Calculated properties

Q: What does rev-vdW-DF2 give for the reaction AlH3(N(CH3)3)* → AlH3* + N(CH3)3* on Al-terminated θ-CuAl2(001) precovered with 21.9 Cu per nm² (1.46 nm² cell) (remark: the layer has a lower arrangement that the search missed; the barrier may be far too high, as the path may not begin at the reactant's lowest pose; the surface itself rearranges; counts from the reactant's rearranged layer; the top may be too high, as its layer is in a higher form than the reactant's; the layer is metastable)?
A: The TS Al···N distance (bond cleavage) is 3.63 Å, the abs(ν_imag) at the TS, rigid slab is 44 cm⁻¹, the net atomic Bader charges summed over the adsorbate in the transition state is 0.30 e and the ΔE_ZPE‡ for the forward reaction is -0.09 eV.

Q: What does rev-vdW-DF2 give for the reaction AlH(Me-amd)* → AlH* + Me-amd* on Al-terminated RuAl(100) (Me-amd: N,N'-dimethylacetamidinate)?
A: The TS Al···N distance (bond cleavage) is 3.14 Å, the abs(ν_imag) at the TS, rigid slab is 36 cm⁻¹, the net atomic Bader charges summed over the adsorbate in the transition state is -1.51 e and the ΔE_ZPE‡ for the forward reaction is -0.02 eV.

Task: estimate the rev-vdW-DF2 result for Al(N(CH₃)₂)(CH₃O)* → Al(CH₃O)* + N(CH₃)₂* on the Al-terminated Al₃Ta(110) surface.
Answer: TS Al···N distance (bond cleavage) 3.13 Å, abs(ν_imag) at the TS, rigid slab 144 cm⁻¹, net atomic Bader charges summed over the adsorbate in the transition state -1.05 e and ΔE_ZPE‡ for the forward reaction -0.06 eV

Q: What does rev-vdW-DF2 give for cleavage of the bond between Al and N(CH₃)₂ in CpAl(N(CH₃)₂)2* yielding CpAl(N(CH₃)₂)* + N(CH₃)₂* on the Al/Rh-terminated RhAl(110) slab?
A: The TS Al···N distance (bond cleavage) is 3.25 Å, the abs(ν_imag) at the TS, rigid slab is 85 cm⁻¹, the net atomic Bader charges summed over the adsorbate in the transition state is -0.34 e and the ΔE_ZPE‡ for the forward reaction is -0.05 eV.

Task: estimate the rev-vdW-DF2 result for the reaction Al(Me-amd)(CH3)2* → Al(CH3)2* + Me-amd* on Cu(111) (Me-amd: N,N'-dimethylacetamidinate).
Answer: TS Al···N distance (bond cleavage) 3.46 Å, abs(ν_imag) at the TS, rigid slab 36 cm⁻¹, net atomic Bader charges summed over the adsorbate in the transition state 0.02 e and ΔE_ZPE‡ for the forward reaction -0.05 eV

Task: estimate the rev-vdW-DF2 result for amidinate ligand loss from Al(N(CH₃)₂)(Me-amd)* to give Al(N(CH₃)₂)* and Me-amd* on Al/Sc-terminated Al₃Sc(111) (Me-amd: N,N'-dimethylacetamidinate) (remark: DFT didn't follow the whole path).
Answer: TS Al···N distance (bond cleavage) 2.78 Å, abs(ν_imag) at the TS, rigid slab 58 cm⁻¹, net atomic Bader charges summed over the adsorbate in the transition state -1.13 e and ΔE_ZPE‡ for the forward reaction -0.02 eV

Q: What does rev-vdW-DF2 give for the reaction AlH(N(CH3)2)* → AlH* + N(CH3)2* on Al-terminated γ-TiAl(110)?
A: The TS Al···N distance (bond cleavage) is 3.31 Å, the abs(ν_imag) at the TS, rigid slab is 67 cm⁻¹, the net atomic Bader charges summed over the adsorbate in the transition state is -0.95 e and the ΔE_ZPE‡ for the forward reaction is -0.04 eV.

Q: What does rev-vdW-DF2 give for the elementary step Al(N(CH₃)₂)3Cl* → Al(N(CH₃)₂)2Cl* + N(CH₃)₂* over the Al–Co-terminated (110) surface of CoAl (remark: the program warned about an electronic state)?
A: The TS Al···N distance (bond cleavage) is 2.50 Å, the abs(ν_imag) at the TS, rigid slab is 80 cm⁻¹, the net atomic Bader charges summed over the adsorbate in the transition state is -0.54 e and the ΔE_ZPE‡ for the forward reaction is -0.06 eV.

Task: estimate the rev-vdW-DF2 result for the surface reaction Al(N(CH₃)₂)Br(ads) → AlBr(ads) + N(CH₃)₂(ads) on aluminum-terminated Al₃Ti(110).
Answer: TS Al···N distance (bond cleavage) 3.03 Å, abs(ν_imag) at the TS, rigid slab 143 cm⁻¹, net atomic Bader charges summed over the adsorbate in the transition state -0.99 e and ΔE_ZPE‡ for the forward reaction -0.04 eV

Q: What does rev-vdW-DF2 give for the reaction AlH(dmap)* → AlH* + dmap* on Al/Ni-terminated NiAl(110) (dmap: 1-dimethylamino-2-propoxide)?
A: The TS Al···N distance (bond cleavage) is 3.39 Å, the abs(ν_imag) at the TS, rigid slab is 43 cm⁻¹, the net atomic Bader charges summed over the adsorbate in the transition state is -0.03 e and the ΔE_ZPE‡ for the forward reaction is -0.08 eV.

Q: What does rev-vdW-DF2 give for loss of N(CH₃)₂ from surface-bound Al(CH₂CHCH₂)(N(CH₃)₂), giving Al(CH₂CHCH₂)* + N(CH₃)₂*, on Al/Ir-terminated IrAl(110)?
A: The TS Al···N distance (bond cleavage) is 2.59 Å, the abs(ν_imag) at the TS, rigid slab is 174 cm⁻¹, the net atomic Bader charges summed over the adsorbate in the transition state is 0.60 e and the ΔE_ZPE‡ for the forward reaction is -0.04 eV.